{"formula": "B8 MgTe", "case": "Ge_Te defect, 6.25% Ge-doped", "xc": "DFT-r2SCAN", "lattice constant a [Å]": 4.173, "lattice constant c [Å]": 6.927, "mean distance from the doped site to its 6 nearest neighbours [Å]": 2.887, "change in volume per atom [%]": -0.798}
{"formula": "In3AlAsSb3", "sg": "P3m1", "case": "P substituting for As, 1 in 4", "xc": "rev-vdW-DF2", "density of states within about 0.4 eV of the Fermi level [states/eV per atom]": 0.072}
{"formula": "(10-10)-oriented trigonal Y3PTe2 surface", "sg": "P-3m1", "case": "thickness t = 10.7 Å", "xc": "r2SCAN+SOC", "density of states within about 0.2 eV of the Fermi level [states/eV per atom]": 0.526}
{"formula": "tetragonal Al4Co", "sg": "I4/mmm", "case": "Al_Co (q = 0) defect, 25-atom supercell, Co-rich conditions", "xc": "DFT-PBEsol", "defect formation energy [eV]": 1.78}
{"formula": "monoclinic Al4Ga2N3P3", "sg": "Cm", "case": "V_Ga (q = 0) defect (3-fold site), 24-atom cell, μ_i = μ_i(pure element)", "xc": "PET-OMat-S (machine-learned potential)", "defect formation energy [eV]": 4.35}
{"formula": "monoclinic NiIrO4", "sg": "P2/c", "xc": "PET-OMat-S (machine-learned potential)", "volume [Å³ per atom]": 10.7}
{"formula": "cotunnite-type MnF2", "sg": "Pnma", "case": "(001) surface, 3.4 Å film", "xc": "vdW-DF2", "remark": "not the ground state", "largest spin moment on one atom [μB]": 4.556}
{"formula": "(11-20)-oriented rhombohedral Cu2MgSe2 surface", "sg": "R-3m", "case": "thickness t = 3.9 Å", "xc": "DFT-HSE06", "calculated smallest direct gap [eV]": 2.361}
{"formula": "Ta4NbW5", "sg": "P4/mmm", "xc": "DFT-HSE06", "calculated band gap [eV]": 0.00}
{"formula": "rhombohedral Zn5CdMg2O8", "sg": "R3m", "case": "Cd_i (q = 0) defect, 48-atom cell, μ_i = μ_i(pure element)", "xc": "BEEF-vdW", "remark": "doubtful: it includes the strain energy of another functional's geometry", "defect formation energy [eV]": 4.24}
{"formula": "MnFe2PdNi2", "sg": "P4/mmm", "case": "(110) surface, 3.7 Å film", "xc": "r2SCAN+rVV10", "surface energy [J/m²]": 2.29}
{"formula": "RhNb4Ta3", "case": "film, in (110) orientation,, with a thickness of about 9 Å", "xc": "HISS", "density of states within about 0.2 eV of the Fermi level [states/eV per atom]": 0.828}